Within G0W0@ωB97X-D3(BJ)//ωB97X-D3(BJ), gaseous [InBr3]2 (name: indium tribromide dimer) (remark: not checked against measurements) is found to have a vertical ionization energy from occupied level 14 (counted from the HOMO, degenerate levels as one) of 26.1 eV, a vertical ionization energy from occupied level 15 (counted from the HOMO, degenerate levels as one) of 26.2 eV, a vertical ionization energy from occupied level 16 (counted from the HOMO, degenerate levels as one) of 26.3 eV and a vertical ionization energy from occupied level 17 (counted from the HOMO, degenerate levels as one) of 26.5 eV.
gaseous SnCl3(acac) (name: (acetylacetonato)trichlorotin) was studied in G0W0@ωB97X-D3(BJ)//ωB97X-D3(BJ) (remark: not checked against measurements), where its vertical ionization energy from occupied level 14 (counted from the HOMO, degenerate levels as one) equals 15.1 eV, its vertical ionization energy from occupied level 15 (counted from the HOMO, degenerate levels as one) equals 15.6 eV, its vertical ionization energy from occupied level 16 (counted from the HOMO, degenerate levels as one) equals 15.8 eV, its vertical ionization energy from occupied level 17 (counted from the HOMO, degenerate levels as one) equals 15.9 eV, its vertical ionization energy from occupied level 18 (counted from the HOMO, degenerate levels as one) equals 16.3 eV and its vertical ionization energy from occupied level 19 (counted from the HOMO, degenerate levels as one) equals 17.3 eV.
Within G0W0@ωB97X-D3(BJ)//ωB97X-D3(BJ), gaseous InMe2(StBu) (name: (tert-butanethiolato)dimethylindium) (remark: not checked against measurements) is found to have a vertical ionization energy from occupied level 14 (counted from the HOMO, degenerate levels as one) of 22.3 eV, a vertical ionization energy from occupied level 15 (counted from the HOMO, degenerate levels as one) of 24.0 eV, a vertical ionization energy from occupied level 16 (counted from the HOMO, degenerate levels as one) of 24.1 eV and a vertical ionization energy from occupied level 17 (counted from the HOMO, degenerate levels as one) of 25.7 eV.
gaseous ZnEt(nBu) (name: butyl(ethyl)zinc) was studied in G0W0@ωB97X-D3(BJ)//ωB97X-D3(BJ) (remark: not checked against measurements), where its vertical ionization energy from occupied level 14 (counted from the HOMO, degenerate levels as one) equals 19.0 eV, its vertical ionization energy from occupied level 15 (counted from the HOMO, degenerate levels as one) equals 19.7 eV, its vertical ionization energy from occupied level 16 (counted from the HOMO, degenerate levels as one) equals 20.4 eV, its vertical ionization energy from occupied level 17 (counted from the HOMO, degenerate levels as one) equals 22.9 eV, its vertical ionization energy from occupied level 18 (counted from the HOMO, degenerate levels as one) equals 23.6 eV and its vertical ionization energy from occupied level 19 (counted from the HOMO, degenerate levels as one) equals 25.0 eV.
gaseous SbCl3(SMe2) (name: trichloro(dimethyl sulfide)antimony) was studied in G0W0@ωB97X-D3(BJ)//ωB97X-D3(BJ) (remark: not checked against measurements), where its vertical ionization energy from occupied level 14 (counted from the HOMO, degenerate levels as one) equals 23.4 eV, its vertical ionization energy from occupied level 15 (counted from the HOMO, degenerate levels as one) equals 24.4 eV, its vertical ionization energy from occupied level 16 (counted from the HOMO, degenerate levels as one) equals 25.5 eV and its vertical ionization energy from occupied level 17 (counted from the HOMO, degenerate levels as one) equals 25.7 eV.
gaseous ZnCl(NMe2) (name: chloro(dimethylamido)zinc) was studied in G0W0@ωB97X-D3(BJ)//ωB97X-D3(BJ) (remark: not checked against measurements), where its vertical ionization energy from occupied level 14 (counted from the HOMO, degenerate levels as one) equals 24.4 eV and its vertical ionization energy from occupied level 15 (counted from the HOMO, degenerate levels as one) equals 27.4 eV.
Within G0W0@ωB97X-D3(BJ)//ωB97X-D3(BJ), gaseous Sb(OEt)3 (name: triethoxoantimony) (remark: not checked against measurements) is found to have a vertical ionization energy from occupied level 14 (counted from the HOMO, degenerate levels as one) of 16.0 eV, a vertical ionization energy from occupied level 15 (counted from the HOMO, degenerate levels as one) of 16.2 eV, a vertical ionization energy from occupied level 16 (counted from the HOMO, degenerate levels as one) of 16.4 eV, a vertical ionization energy from occupied level 17 (counted from the HOMO, degenerate levels as one) of 18.3 eV, a vertical ionization energy from occupied level 18 (counted from the HOMO, degenerate levels as one) of 20.2 eV and a vertical ionization energy from occupied level 19 (counted from the HOMO, degenerate levels as one) of 20.5 eV.